Task: estimate the MACE-MPA-0 (machine-learned potential) result for V_Pt× (7-fold site) in Ca₃Pt₇Al₂ [No. 12] (vs. pure elements, 36 atoms/cell).
Answer: ΔE_f 2.17 eV

Task: estimate the SevenNet-0 (machine-learned potential) result for a neutral Cd vacancy (site 1 of 6) in Cd6ZnS2Se5 [R3m] (42-atom cell, from the pure elements).
Answer: ΔE_f 2.71 eV

Task: estimate the r²SCAN+D4 result for a neutral Zn-on-Cd antisite (site 1 of 5) in Mg2Cd5ZnS8 [Cm] (32-atom cell, from the pure elements).
Answer: ΔE_f -0.22 eV

Task: estimate the PET-OMat-S (machine-learned potential) result for Ga_As× (site 1 of 4) in In₄Ga₃P₃As₄ [No. 8] (vs. pure elements, 42 atoms/cell).
Answer: ΔE_f 1.71 eV

Task: estimate the r2SCAN result for V_Sb× (next to 1 Ga and 3 In) in In₄GaAl₃Sb₈ [No. 160] (vs. pure elements, 32 atoms/cell).
Answer: ΔE_f 2.56 eV

Q: What does rev-vdW-DF2 give for Sn_S× (site 5 of 8) in Ti₂SnPtS₈ [No. 156] (vs. pure elements, 36 atoms/cell)?
A: The ΔE_f is 1.16 eV.

Task: estimate the r2SCAN result for V_Sb× (site 5 of 7) in InGa₆Sb₇ [No. 1] (vs. pure elements, 28 atoms/cell) (remark: doubtful: a label or description may not fit the structure that was computed).
Answer: ΔE_f 3.13 eV

Q: What does r²SCAN+rVV10 give for V_Cl× in TlCdCrCl₆ [No. 149] (vs. pure elements, 27 atoms/cell) (remark: doubtful: it includes the strain energy of another functional's geometry)?
A: The ΔE_f is 2.57 eV.

Task: estimate the PET-OMat-S+D3(BJ) (machine-learned potential) result for V_Y× in Y₂CI₂ [No. 164] (vs. pure elements, 45 atoms/cell).
Answer: ΔE_f 6.72 eV

Q: What does r²SCAN+D3(BJ)-ATM give for a neutral Ga vacancy in SrGaSi [I41md] (30-atom cell, from the pure elements) (remark: doubtful: it includes the strain energy of another functional's geometry)?
A: The ΔE_f is 1.06 eV.

Task: estimate the mBEEF result for V_Ga× (next to 3 P and 1 Sb) in Ga₄P₂AsSb [No. 6] (vs. pure elements, 32 atoms/cell) (remark: doubtful: it includes the strain energy of another functional's geometry).
Answer: ΔE_f 2.96 eV

Q: What does PBEsol give for V_S× in Co₂AuS₄ [No. 141] (vs. pure elements, 28 atoms/cell)?
A: The ΔE_f is 2.14 eV.

Q: What does PBEsol give for a neutral Sn interstitial in Cu6SnO8 [Fm-3m] (30-atom cell, from the pure elements)?
A: The ΔE_f is 0.77 eV.

Task: estimate the HSE06 result for Pd_Ag× in Zr₄PdAg [No. 123] (vs. pure elements, 24 atoms/cell) (remark: doubtful: it includes the strain energy of another functional's geometry).
Answer: ΔE_f -1.24 eV

Q: What does HSE06 give for a neutral H interstitial in Sr2TlSbO6 [R-3] (30-atom cell, from the pure elements) (remark: doubtful: it includes the strain energy of another functional's geometry)?
A: The ΔE_f is 0.15 eV.

Task: estimate the HSE06+D3(BJ) result for V_Se× (next to 2 Al and 1 P) in AlPSe₃ [No. 12] (vs. pure elements, 30 atoms/cell) (remark: doubtful: it includes the strain energy of another functional's geometry).
Answer: ΔE_f 2.50 eV

Task: estimate the r2SCAN result for Nᵢ× in Sr₂Au [No. 140] (supercell of 24 atoms, under gold-rich conditions).
Answer: ΔE_f -1.38 eV

Q: What does r2SCAN give for V_Ge× (site 2 of 2) in ScGe₂TaO₈ [No. 82] (vs. pure elements, 24 atoms/cell)?
A: The ΔE_f is 10.95 eV.

Q: What does LDA give for Hᵢ× in ScInTe₂ [No. 160] (vs. pure elements, 28 atoms/cell) (remark: doubtful: it includes the strain energy of another functional's geometry)?
A: The ΔE_f is 0.12 eV.

Q: What does PBEsol give for Asᵢ× in In₃Al₂P₂As₃ [No. 44] (vs. pure elements, 30 atoms/cell)?
A: The ΔE_f is 2.65 eV.

Q: What does PBEsol give for a neutral Mn vacancy in FrMnSb [P4/nmm] (24-atom cell, from the pure elements)?
A: The ΔE_f is 0.63 eV.

Task: estimate the PBEsol result for V_Ni× (next to 6 Au and 6 Ni) in Ni₇Au₂ [No. 162] (supercell of 27 atoms, under gold-rich conditions).
Answer: ΔE_f 0.93 eV

Q: What does PBEsol give for a neutral Ni vacancy in Hf2NiSi2 [P4/mbm] (30-atom cell, from the pure elements)?
A: The ΔE_f is 2.93 eV.

Task: estimate the r2SCAN result for Mgᵢ× in Mg₄Au₂In [No. 166] (vs. pure elements, 28 atoms/cell).
Answer: ΔE_f 0.10 eV

Task: estimate the r2SCAN result for V_I× (site 1 of 2) in Cs₂NbClI₅ [No. 107] (vs. pure elements, 36 atoms/cell).
Answer: ΔE_f 1.80 eV

Task: estimate the r2SCAN result for V_Se× (next to 2 Cd and 2 Zn) in Cd₃HgZn₂Se₆ [No. 8] (vs. pure elements, 36 atoms/cell).
Answer: ΔE_f 2.89 eV

Q: What does PBEsol give for V_P× (site 2 of 4) in In₅Ga₃P₄As₄ [No. 160] (vs. pure elements, 48 atoms/cell)?
A: The ΔE_f is 2.71 eV.

Q: What does HSE06 give for a neutral O vacancy (site 2 of 3) in FeSO4 [Pmn21] (24-atom cell, from the pure elements) (remark: not the ground state)?
A: The ΔE_f is 2.56 eV.

Q: What does r2SCAN give for V_In× (5-fold site) in a sheet of In₂SSeTe (vs. pure elements, 35 atoms/cell) (remark: doubtful: the cells may differ in a second way, such as a distortion that only some of them made, so their differences needn't come from the stated change)?
A: The ΔE_f is 1.56 eV.

Task: estimate the PBEsol result for Co_Sb× (site 2 of 3) in ordered CoAs₀.₂₅Sb₀.₇₅ [No. 25] (vs. pure elements, 32 atoms/cell).
Answer: ΔE_f 2.36 eV

Q: What does r2SCAN give for V_S× (site 2 of 4) in a sheet of Sn₂PtS₄Se₂ (vs. pure elements, 27 atoms/cell)?
A: The ΔE_f is 2.14 eV.

Task: estimate the r2SCAN result for a neutral C vacancy (site 3 of 5) in Ta3TiVC5 [R3m] (40-atom cell, from the pure elements).
Answer: ΔE_f 1.07 eV